We ran DD-PBE0 on HSE06 geometries on the Ga_Mg–N_O complex in magnesia (charge -1, spin 1/2, about C4v symmetry, nucleus: Mg with 6 O at 1.97 to 2.12 Å, 4.46 Å from the atom with the most spin) (remark: this charge is never the stable one) and found that its ²⁵Mg quadrupolar coupling constant CQ is -8.59 MHz and its Voronoi atomic spin population ρ is 0.010 electrons.
We ran HSE06 on the Mg_Ga–Zn_Ga complex in gallium(III) nitride (charge 0, spin 1, about Cs symmetry, nucleus: Mg with 4 N at 2.02 to 2.09 Å, part of the defect, 2.09 Å from the atom with the most spin) (remark: probably depends on the cell's size) and found that its ²⁵Mg quadrupolar coupling constant CQ is 8.50 MHz, its η_EFG is 0.49, its Voronoi atomic spin population ρ is 0.014 electrons, its site-projected net spin of s character (PAW sphere) is -0.002 electrons, its Np↑ − Np↓ in the atom's PAW sphere is 0.005 electrons and its d-orbital spin population in the atom's PAW sphere is 0.004 electrons.